Calculated properties

Compound	Symmetry	Case	Functional	Remark	Result
a C dangling bond (backed by three Si, a C adatom over a second-layer C) with added Cl near the interface of SiO2 on the polar faces of 4H-SiC	-	0.4 Å into the amorphous SiO2 from interface 1, the Si face, (0001), of 4H-SiC against SiO2	HSE	one site in one model; the site was built around H, so may be tight; a lower structure may be missing; not checked against measurements	binding energy (positive if bound) relative to a free Cl atom (charge 0 before and after) 2.85 eV; binding energy (positive if bound) relative to a free Cl atom (Fermi level at mid-gap of 4H-SiC) 1.94 eV; binding energy (positive if bound) relative to a free Cl atom (Fermi level at the CBM of 4H-SiC) 2.85 eV
monoclinic HfO2 with a fluorinated (001) face carrying bridging fluorine at an areal density of 7.6 nm⁻²	-	surface Hf atom (bonded to 4 O and 2 F, and to F of the adsorbate; 1.1 Å below the adsorbate-free surface's top heavy atom) beside intact adsorbed hexafluoroacetylacetone (enol), adsorbed at a surface density of 0.95 × 10¹⁴ per cm²	PBEsol ΔSCF on r2SCAN+rVV10 geometries	its lab check passed, but had no case like this; one of several forms of this termination; the surface is metastable, as it has a lower form; at best metastable, as a reacted form is lower; less sure for a transition metal in a compound	core-level Hf 4f7/2 binding-energy shift (relative to the substrate's own line) 0.70 eV
initially bare bixbyite Y2O3(111), after adsorbing 3.1 HBr per nm²	-	1.94 nm² cell	r2SCAN+rVV10	a rebuilt layer, which a real surface needn't reach	highest occupied level of the slab's upper half (relative to vacuum) -6.53 eV; lowest unoccupied level of the slab's upper half (relative to vacuum) -1.96 eV
reaction in which aqueous peracetic acid oxidizes the silicon–hydrogen bond of the SiH(GeH3)2-H cluster model for SiGe	-	microsolvated by 3 additional waters, 1 mol/L etchant, concerted oxidation	r2SCAN-D4/SMD//B3LYP-D4	this method missed its lab check; the change with temperature is unreliable; another saddle is lower in this method	log10 of the Eyring rate per bond in s⁻¹ (80 °C, 1 mol/L of etchant) -1.3
association complex formed by SnH3(CH3) and AlH3 in the gas phase before they exchange ligands to yield SnH4 and AlH2(CH3)	-	singlet state	r2SCAN-D4//ωB97X-D3(BJ)	not checked against measurements	enthalpy at 298 K relative to the separated reactants -40.8 kJ/mol
the reaction HCHO* → HCO* + H* on Ru(0001) precovered with 1.9 chd per nm²	-	1.59 nm² cell, chd: 1,3-cyclohexadiene	RPBE//rev-vdW-DF2	the clean surface's cell may differ in width	energy of the transition state less that on the clean surface, both relative to the gas -0.01 eV
V_O + N near the interface of a-SiO2 on a-InGaZnO4	-	z = 5.6 Å into amorphous SiO2, with z = 0 at interface 1	HSE	one site in one model; the passivant doesn't stay bonded at the defect	net spin moment (charge state +4) 1 μB; length of the N atom's shortest bond, to O (charge state +4) 1.137 Å; intrinsic atomic orbital (IAO) charge of the N atom (charge state +4) 0.10 e; largest Hirshfeld spin of one atom, on N (charge state +4) 0.62 μB
production of NO⁻ plus Co(CO)3 by dissociative attachment of a free electron to vapor-phase Co(CO)3(NO)	-	-	CCSD(T)//ωB97X-D3(BJ)	not checked against measurements; some of this molecule's thresholds have a large triples correction; spin-contaminated	thermochemical threshold energy at 0 K 2.26 eV
zinc blende GaAs	-	substitutional Fe on the Ga site (FeGa), energetically preferred configuration in each charge state	HSE	-	relaxation volume (charge -1, Fermi level at the valence band top) 0.9 Å³; relaxation volume (charge -1, Fermi level at the conduction band bottom) -17.8 Å³; slope of the formation energy with tensile biaxial strain in the (001) plane (charge -1, Fermi level at the valence band top) -5 meV/%; slope of the formation energy with tensile strain under uniaxial stress along [110] (charge -1, Fermi level at the valence band top) -2 meV/%
amorphous Ga-Zn-O with Ga:Zn = 1:5	-	Zn atom (bonded to 4 O; 3.40 Å from the defect) at interstitial H (charge -1; as H on metal; nearest metals Zn at 1.6 Å, Zn at 1.8 Å, Zn at 3.0 Å, Zn at 3.0 Å and Zn at 3.2 Å)	r²SCAN	not checked against measurements; a learned potential made the glass; usually not the lowest form at this charge; without the cell's charged background, about 0.2 eV higher per unit of positive charge; with the core hole its sign may differ	initial-state Zn 1s binding-energy shift (relative to its element's mean in the defect-free film) 0.47 eV; initial-state Zn 1s binding-energy shift (relative to the same atom without the defect) 0.13 eV
monoclinic ZrO2	P21/c	Hf on Zr's site next to La on Zr's site, charge -1	r²SCAN	-	Bader charge of O (one atom 4.1 Å from the defect's centre, the higher in value of 2 sorts there) -1.29 e; Bader charge of O (one atom 4.8 Å from the defect's centre) -1.35 e; Bader charge of Zr (one atom 5.1 Å from the defect's centre) 2.64 e
Co(0001) with a terrace F density of 1.2 per nm²	-	etch step *Co + *F → CoF(g) (the Co is an adatom, and takes F from the terrace), in-plane supercell area: 0.84 nm2	r2SCAN+rVV10	not checked against measurements; the open-shell product is less sure	reaction energy (to the separated products) 3.72 eV; desorption energy of the gaseous product 3.71 eV